Calculated properties

Calculations on rhombohedral CsSbF6 (R-3) with PBE yield a mass density of 3.71 g/cm^3, a ΔE vs. competing phases of -124 meV/atom and an E_coh of 3.86 eV atom⁻¹.